Computed values

When LiO (P42/mmc) is calculated with DFT-LDA (remark: doubtful), the average band velocity magnitude at E_F is 2.972 10⁵ m/s.
When PtAg3 (Pm-3m, #221) (under biaxial strain of +2% in the (111) plane) is calculated with DFT-LDA (remark: doubtful), the average band velocity magnitude at E_F is 8.957 10⁵ m/s.
We ran GGA-PBEsol on CaAg2In (P4/mmm) (remark: doubtful) and found that its average band velocity magnitude at E_F is 7.495 10⁵ m/s.
When Ta2WRu (Fm-3m, #225) is calculated with rSCAN, the average band velocity magnitude at E_F is 4.709 10⁵ m/s.